Calculated properties

compound  case  functional  remark  result
substitutional Ag replacing one Si atom at a depth of 5.1 Å beneath the Si-terminated C49-TiSi2(021) surface  cell axes ordered a < c < b  r2SCAN+rVV10 on rescaled rev-vdW-DF2 geometries  the same calculation in rev-vdW-DF2 missed its lab check on pure metals; the real surface would probably be partly covered by its own adatoms  substitution energy (Ag taken from solid Ag, Si returned to solid Si) 1.41 eV
Ni/Si-terminated NiSi(010) with one Si atom in the outermost plane replaced by Mo  b < a < c setting  rev-vdW-DF2  this method missed its lab check on pure metals  substitution energy (Mo taken from solid Mo, Si returned to solid Si) 2.39 eV; segregation energy (from the like site 5.0 Å deep, negative if this site is favored) -0.54 eV